Calculated properties

r²SCAN+rVV10 run on cubic TaIrGe [F-43m, no. 216], (1 1 0) surface plane finished: specific surface energy = 2.9 J m⁻²
PBEsol run on cubic BiS [Fm-3m, no. 225] finished: volume = 25 A^3/atom
PBEsol run on rhombohedral Li2Sc2CO2 [R-3m, no. 166] finished: volume = 10 A^3/atom
r²SCAN+rVV10 run on beta-As2Te3, (0001) surface plane finished: ionisation energy = 5.0 eV
r²SCAN run on tetragonal La5PdSe4 [I4/mmm, no. 139] finished: r2SCAN resistivity of a square wire of width 8 nm at 300 K, including any spin-orbit correction = 63.6 micro-ohm cm, electron Drude lifetime τD at T = 300 K from r2SCAN, with spin–orbit correction if any = 8.5 fs, phonon-limited resistivity at 77 K from the Ziman formula (r2SCAN, including any spin-orbit correction) = 13.12 micro-ohm cm, Drude plasma frequency from r2SCAN, SOC-corrected where applicable = 3.05 eV, relative increase in electron-phonon resistivity with temperature at 300 K in r²SCAN (spin-orbit correction included, if any) = 0.343 % per K, electrical resistivity anisotropy ratio (max/min) = 4.22
r²SCAN+rVV10 run on brucite Mg(OH)2 [P-3m1], (0001) surface finished: ionisation energy = 4.7 eV
r²SCAN+U run on orthorhombic BaCu30O16 [C222, no. 21] finished: enthalpy of formation = -0.7 eV atom⁻¹
HSE06 run on Ca3V2O8 [P21/c] finished: volume = 18 A^3/atom
r²SCAN run on cubic Zn3NF3 [Pm-3m, no. 221] finished: volume = 11 A^3/atom
HSE06 run on spinel MnRh2O4, wavelength: 193 finished: HSE06 refractive index at 193 nm = 2.48, birefringence at 193 nm from the HSE06 band structure = 0.000
QSGW with the vertex run on trigonal CaBi2O6 [P-31m, no. 162] finished: Eg (QSGW with vertex corrections) = 3.55 eV, minimum direct band gap from QSGW with vertex corrections = 3.70 eV
r²SCAN run on orthorhombic SmReCo [Imma, no. 74], (0 1 1) surface plane (remark: perhaps lowered by a distortion) finished: specific surface energy = 1.9 J m⁻²
Boltzmann equation in PET-MAD, on a structure that the potential relaxed and DFT didn't run on KCuRh2O4 [P-3m1], temperature: 300 finished: proportion of lattice thermal conductivity due to interband phonon tunnelling at 300 K (Boltzmann transport, machine-learned interatomic potential) = 1.00 %, relative contribution of four-phonon processes to the scattering of heat-carrying modes at 300 K, from the Boltzmann transport equation with a machine-learned potential = 12.0 %, phonon mean free path at 50% cumulative lattice thermal conductivity at 300 K (BTE, machine-learning potential) = 61.6 nm, κph(300 K) along a from Boltzmann transport with a machine-learned force field = 43.08 W/m-K, lattice thermal conductivity along the b axis at 300 K from the Boltzmann transport equation with a machine-learning potential = 43.08 W/m-K, phonon thermal conductivity along the c axis at 300 K from the BTE with an ML potential = 14.17 W/m-K
r²SCAN run on ZrAg2 [I4/mmm] finished: net magnetic moment μ = 0.0 μB per atom
r²SCAN run on GeSiAs2 [Cm] finished: static k value = 10
r²SCAN run on tetragonal MgInSe2 [P4/mmm, no. 123] finished: volume = 23 A^3/atom
r²SCAN run on Pb3Ce4Zr3O20 [Pmm2], (010) surface finished: specific surface energy = 0.9 J m⁻²
r²SCAN with independent particles and HSE06's gap, where absorption reaches 1 per μm run on monoclinic Ga2As2H2ICl [Pm, no. 6] finished: photon energy at which the absorption coefficient reaches 1 μm⁻¹ = 1.88 eV
r²SCAN run on pyrite-type MgTe2 [Pa-3, no. 205] finished: enthalpy of formation = -0.7 eV atom⁻¹
r²SCAN run on rhombohedral CaGa2Ge2As2 [R-3m, no. 166] finished: optical dielectric constant calculated with r2SCAN = 13.34
r²SCAN+U run on Cr20O29S [C2] finished: crystal density = 5.14 g cm⁻³, decomposition energy ΔEd (compound minus competing phases) = 42 meV per atom
G0W0 from r²SCAN run on wurtzite BP finished: p-type Fermi surface complexity factor Nv*K* from G0W0 = 1.2, G₀W₀ quasiparticle hole mass in the direction of smallest mass = 0.41 m0, G0W0 hole effective mass along the heaviest direction = 0.59 m0, assured G₀W₀ valence-band complexity factor = 1.2, assured DOS mass md* for holes from G₀W₀ = 0.51 m0
HSE06 run on Ba2SrTeO6 [R-3] finished: theoretical minimum direct band gap = 5.54 eV, theoretical SOC-corrected band gap = 5.38 eV, crystal density = 6.15 g cm⁻³, decomposition energy ΔEd (compound minus competing phases) = -42 meV per atom
r²SCAN run on tetragonal Tl2AlGe4BO12 [I-4, no. 82] finished: enthalpy of formation = -1.9 eV atom⁻¹
HSE06 with spin-orbit coupling run on Ge4AsTe4 [Cm] finished: overall single-axis fraction of the CBM spin texture (HSE06) = 51 %, HSE06 VBM valley splitting = 175 meV, difference between the minimum direct gap and the fundamental gap (HSE06+SOC) = 0.29 eV
r²SCAN+U run on trigonal Ni2Cr2Ge2O9 [P-3c1, no. 165] finished: net magnetic moment μ = 0.1 μB per atom
HSE06+D3 run on hexagonal HgI [P6_3/mmc, no. 194] finished: theoretical minimum direct band gap = 1.73 eV, crystal density = 7.61 g cm⁻³, decomposition energy ΔEd (compound minus competing phases) = 40 meV per atom [measured: HgI (tetragonal, I4/mmm): density = 7.7 g/cm³]
optB86b-vdW run on K4AuO [Cmcm] finished: net magnetic moment μ = 0.0 μB per atom
PBEsol run on hexagonal V2CTe [P6_3/mmc, no. 194] finished: net magnetic moment μ = 0.0 μB per atom
r²SCAN+rVV10 run on zinc-blende MnSe, (1 1 0) surface plane finished: ionisation energy = 5.9 eV
r²SCAN run on monoclinic Cs3CuSiTe4 [Cm, no. 8] finished: net magnetic moment μ = 0.0 μB per atom
r²SCAN run on orthorhombic Cs2GaO2 [Ibam, no. 72] (remark: the magnetic order is undecided) finished: net magnetic moment μ = 0.0 μB per atom